Calculated properties

We ran r2SCAN+rVV10 on Rb2K3LiI6 in C2/m and found that its quadrupole coupling size (Li) is 0.024 MHz and its highest NQR line (Li) is 0.012 MHz.

We ran r²SCAN on NiPdV in Pmmm, orthorhombic and found that its quadrupole coupling size (Pd) is 68.9 MHz and its highest NQR line (Pd) is 18.7 MHz.

When KAlBr4 in Pnna is calculated with r2SCAN+rVV10, the quadrupole coupling size (Al) is 1.43 MHz and the highest NQR line (Al) is 0.405 MHz.

We ran r²SCAN on Mn2Co2GaGe in Pmc21 and found that its quadrupole coupling size (Ge) is 41.2 MHz and its highest NQR line (Ge) is 6.81 MHz.

When C₁₄H₇F₄NO in P-1, triclinic is calculated with r2SCAN+rVV10, the quadrupole coupling size (N) is 4.57 MHz and the highest NQR line (N) is 3.60 MHz.

When H₆Na₂O₆Pb in R-3, rhombohedral is calculated with r2SCAN+rVV10, the quadrupole coupling size (H) is 0.288 MHz and the highest NQR line (H) is 0.222 MHz.

We ran r²SCAN on Li₂O in P4₂/mnm, tetragonal and found that its quadrupole coupling size (O) is 1.55 MHz and its highest NQR line (O) is 0.457 MHz.

We ran r²SCAN on GePd₃Si₂Ti₃ in P-62m, hexagonal and found that its quadrupole coupling size (Pd) is 51.3 MHz, its highest NQR line (Pd) is 14.5 MHz, its field gradient Vzz (Ge) is -0.95 ×10²¹ V/m², its field gradient's asymmetry (Ge) is 0.00, its quadrupole coupling size (Ge) is 4.49 MHz and its highest NQR line (Ge) is 0.748 MHz.

We ran r2SCAN+U on Ba₂CeCrO₆ in I4/mmm, tetragonal and found that its quadrupole coupling size (Cr) is 31.3 MHz and its highest NQR line (Cr) is 16.7 MHz.

We ran r²SCAN on Sc2ZrNbN4 in P2/m and found that its quadrupole coupling size (Nb) is 12.7 MHz and its highest NQR line (Nb) is 1.95 MHz.

We ran r²SCAN on Li2Cu2NpSe4 in C2/m and found that its quadrupole coupling size (Cu) is 4.85 MHz and its highest NQR line (Cu) is 2.80 MHz.

We ran r2SCAN+rVV10 on CrGeOS in Imm2 and found that its quadrupole coupling size (Ge) is 19.7 MHz, its highest NQR line (Ge) is 3.17 MHz, its field gradient Vzz (O) is -8.08 ×10²¹ V/m², its field gradient's asymmetry (O) is 0.43, its quadrupole coupling size (O) is 5.00 MHz and its highest NQR line (O) is 1.45 MHz.

We ran r²SCAN on MgGeTeO6 in P-31c and found that its quadrupole coupling size (Ge) is 10.3 MHz, its highest NQR line (Ge) is 1.72 MHz, its field gradient Vzz (Te) is 4.23 ×10²¹ V/m², its field gradient's asymmetry (Te) is 0.00, its field gradient Vzz (O) is -11.4 ×10²¹ V/m² and its field gradient's asymmetry (O) is 0.74.

When InLaMg₂Sn in I4mm, tetragonal is calculated with r²SCAN, the quadrupole coupling size (Mg) is 2.34 MHz, the highest NQR line (Mg) is 0.636 MHz, the field gradient Vzz (In) is 5.63 ×10²¹ V/m², the field gradient's asymmetry (In) is 0.00, the quadrupole coupling size (In) is 105 MHz and the highest NQR line (In) is 17.5 MHz.

When VMoP2 in Imm2 is calculated with r²SCAN, the quadrupole coupling size (Mo) is 1.09 MHz and the highest NQR line (Mo) is 0.296 MHz.

We ran r²SCAN on BiCa₂LuO₆ in P2₁/c, monoclinic and found that its quadrupole coupling size (Lu) is 556 MHz, its highest NQR line (Lu) is 115 MHz, its field gradient Vzz (Bi) is 6.07 ×10²¹ V/m², its field gradient's asymmetry (Bi) is 0.60, its quadrupole coupling size (Bi) is 61.9 MHz and its highest NQR line (Bi) is 10.0 MHz.

When GaLa₂Mg in P4/mmm, tetragonal is calculated with r²SCAN, the quadrupole coupling size (Mg) is 1.95 MHz, the highest NQR line (Mg) is 0.586 MHz, the field gradient Vzz (Ga) is 0.89 ×10²¹ V/m², the field gradient's asymmetry (Ga) is 0.00, the quadrupole coupling size (Ga) is 3.69 MHz and the highest NQR line (Ga) is 1.85 MHz.

We ran r2SCAN+rVV10 on MoS₄Ta in Cm, monoclinic and found that its quadrupole coupling size (Mo) is 3.47 MHz and its highest NQR line (Mo) is 1.04 MHz.

When TaNiAu in C2/m is calculated with r²SCAN, the quadrupole coupling size (Ni) is 9.37 MHz and the highest NQR line (Ni) is 4.70 MHz.

When GaNiTi in P6₃/mmc, hexagonal is calculated with r²SCAN, the quadrupole coupling size (Ni) is 14.5 MHz, the highest NQR line (Ni) is 7.23 MHz, the field gradient Vzz (Ga) is 9.94 ×10²¹ V/m², the field gradient's asymmetry (Ga) is 0.00, the quadrupole coupling size (Ga) is 41.1 MHz and the highest NQR line (Ga) is 20.6 MHz.

When CoO₄Ta in C2/m, monoclinic is calculated with r2SCAN+U, the quadrupole coupling size (Ta) is 627 MHz and the highest NQR line (Ta) is 126 MHz.

We ran r²SCAN on AuInZr₂ in I4/mmm, tetragonal and found that its quadrupole coupling size (In) is 312 MHz and its highest NQR line (In) is 52.0 MHz.

When BaBiCuLaO₅ in P4mm, tetragonal is calculated with r2SCAN+U, the quadrupole coupling size (La) is 41.1 MHz, the highest NQR line (La) is 8.80 MHz, the field gradient Vzz (Bi) is -11.6 ×10²¹ V/m², the field gradient's asymmetry (Bi) is 0.00, the quadrupole coupling size (Bi) is 119 MHz and the highest NQR line (Bi) is 19.8 MHz.

When ordered CsI₀.₅Br₀.₅ in R-3m, rhombohedral is calculated with r2SCAN+rVV10, the quadrupole coupling size (I) is 27.7 MHz, the highest NQR line (I) is 8.31 MHz, the field gradient Vzz (Br) is -0.84 ×10²¹ V/m², the field gradient's asymmetry (Br) is 0.00, the quadrupole coupling size (Br) is 6.25 MHz and the highest NQR line (Br) is 3.12 MHz.

We ran r2SCAN+U on Cs₂F₁₂Mo₃Rb in R-3m, rhombohedral and found that its quadrupole coupling size (Rb) is 19.6 MHz, its highest NQR line (Rb) is 9.82 MHz, its field gradient Vzz (Mo) is -12.0 ×10²¹ V/m², its field gradient's asymmetry (Mo) is 0.16, its quadrupole coupling size (Mo) is 6.40 MHz and its highest NQR line (Mo) is 1.91 MHz.

When CuNi₂Zn₈ in C2/m, monoclinic is calculated with r²SCAN, the quadrupole coupling size (Cu) is 7.14 MHz and the highest NQR line (Cu) is 3.78 MHz.

We ran r²SCAN on LaSc2Zr in P4/mmm and found that its quadrupole coupling size (Sc) is 2.36 MHz, its highest NQR line (Sc) is 0.505 MHz, its field gradient Vzz (Zr) is 4.88 ×10²¹ V/m², its field gradient's asymmetry (Zr) is 0.00, its quadrupole coupling size (Zr) is 20.8 MHz and its highest NQR line (Zr) is 6.23 MHz.

We ran r2SCAN+rVV10 on Br₆CsLiTh in P-31c, trigonal and found that its quadrupole coupling size (Li) is 0.012 MHz, its highest NQR line (Li) is 0.006 MHz, its field gradient Vzz (Th) is 0.46 ×10²¹ V/m², its field gradient's asymmetry (Th) is 0.00, its quadrupole coupling size (Th) is 34.3 MHz and its highest NQR line (Th) is 10.3 MHz.

When BCaHO₃ in P2₁, monoclinic is calculated with r²SCAN, the quadrupole coupling size (H) is 0.252 MHz, the highest NQR line (H) is 0.196 MHz, the field gradient Vzz (B) is 2.64 ×10²¹ V/m², the field gradient's asymmetry (B) is 0.44, the quadrupole coupling size (B) is 2.59 MHz and the highest NQR line (B) is 1.34 MHz.

When C₁₈H₁₂Br₂F₄N₂ in P-1, triclinic is calculated with r2SCAN+rVV10, the quadrupole coupling size (Br) is 638 MHz and the highest NQR line (Br) is 319 MHz.

We ran r2SCAN+rVV10 on NaRbTe₃Zr in C2/c, monoclinic and found that its quadrupole coupling size (Na) is 1.07 MHz, its highest NQR line (Na) is 0.536 MHz, its field gradient Vzz (Zr) is 3.23 ×10²¹ V/m², its field gradient's asymmetry (Zr) is 0.90, its quadrupole coupling size (Zr) is 13.7 MHz and its highest NQR line (Zr) is 3.70 MHz.

When Mn₂NiZn₉ in P-1, triclinic is calculated with r²SCAN, the quadrupole coupling size (Ni) is 5.80 MHz and the highest NQR line (Ni) is 3.00 MHz.